First-principles data

r²SCAN gives Mo3S3Br (2-1-13) (R-3, No. 148) a work function of 5.0 eV.
r²SCAN predicts that the (211) surface of W2Mo3Si3 (Ibam) has a work function of 4.6 eV.
r²SCAN gives the (110) surface of TiV3 (Fm-3m) a work function of 4.4 eV.
r²SCAN gives the (310) surface of antiperovskite Sc3InC (Pm-3m) a work function of 3.2 eV.
r²SCAN predicts that the (210) surface of B2 MgAg (Pm-3m) has a work function of 3.9 eV.
r2SCAN+rVV10 predicts that CaGa (150) (Cmcm, No. 63) has a work function of 2.9 eV.
r²SCAN predicts that Hf4MoN4 (310) (I4/m, No. 87) has a work function of 2.7 eV.
r²SCAN predicts that Ba3Pt2Zn2As4 (01-12) (P-3m1, No. 164) has a work function of 3.1 eV.